DFT results

LiCu₂SbS₄ [I4̄2m]
functional: HSEsol
calculated bandgap: 1.49 eV

NiCN₂ (nickel cyanamide) [P6̄m2], external pressure of 16 GPa
functional: GGA-PBEsol
calculated bandgap: 0.00 eV

SrRhGa₆ [P4/mmm]
functional: MS-PBEl
calculated bandgap: 0.00 eV

Ga₂AlN₂P [Imm2]
functional: optB88-vdW
calculated bandgap: 0.24 eV

In3GaAl2P6 [Pmm2]
functional: HSE
calculated bandgap: 2.26 eV

Rb₃RhH₆ [Fm3̄m]
functional: HSE
calculated bandgap: 4.59 eV

Pb₃Sn₃S₂Se₄ [P3̄m1], ε_[11̄00] = +1.5%, uniaxial
functional: HISS+SOC
calculated bandgap: 0.00 eV

CoBi₂O₆ [P3̄1m]
functional: HSE
remark: doubtful
calculated bandgap: 1.03 eV

BaPb₃S₄ [Cmmm], ε_[010] = -1.6%, uniaxial
functional: EV93
calculated bandgap: 1.31 eV

Ca₂NiPd [Fm3̄m]
functional: HSEsol
calculated bandgap: 0.00 eV

Mo₄Ru₃Al [P4/mmm], in the unit cell of Ta₄Ru₃Al
functional: GGA-PBEsol
calculated bandgap: 0.00 eV

SnSiO4 [Cmmm], +3% shear strain between [001] and [010]
functional: r2SCANh
calculated bandgap: 3.93 eV